DFT results

cubic Al₄SbAs₃ [P4̄3m] | r²SCAN+rVV10 | magnetic moment: 0.00 μB per atom
Tl3TaSe2S2 [Fmm2] | HSE06+D3 | magnetic moment: 0.00 μB per atom
rhombohedral PbGe₄Te₄Se [R3m] | vdW-DF-cx | magnetic moment: 0.00 μB per atom
orthorhombic Cs₂Zn₃GeSb₄ [Ibam] | DFT (r2SCAN) | magnetic moment: 0.00 μB per atom
orthorhombic CdZn₄Se₄S [Imm2] | r²SCAN+rVV10 | magnetic moment: 0.00 μB per atom
orthorhombic Hf₂ZrN₄ [Cmcm] | DFT (r2SCAN) | magnetic moment: 0.00 μB per atom
zabuyelite (Li₂CO₃) | DFT (r2SCAN) | magnetic moment: 0.00 μB per atom
orthorhombic Ta₄GaB [Cmcm] | DFT (r2SCAN) | magnetic moment: 0.00 μB per atom
orthorhombic Y₂CoC [Immm] | DFT (r2SCAN) | magnetic moment: 0.00 μB per atom
triclinic Au₈Sn₃ [P1̄] | DFT (r2SCAN) | magnetic moment: 0.00 μB per atom
orthorhombic LaBi₃O₄Br₄ [Amm2] | r²SCAN+rVV10 | magnetic moment: 0.00 μB per atom
orthorhombic SrMg₂Pt [Cmcm] | r²SCAN+rVV10 | magnetic moment: 0.00 μB per atom
rhombohedral WPd₄ [R3̄m] | DFT (r2SCAN) | magnetic moment: 0.00 μB per atom
tetragonal Ag₈Cu₈Hg₇MnGe₈S₃₂ [I4̄] | DFT (r2SCAN) (remark: the magnetic order is undecided) | magnetic moment: 0.08 μB per atom
rhombohedral PbBiNi₂O₆ [R3] | DFT (r2SCAN) | magnetic moment: 0.08 μB per atom
tetragonal NaAgF₄ [I4/mcm] | r²SCAN+rVV10 | magnetic moment: 0.00 μB per atom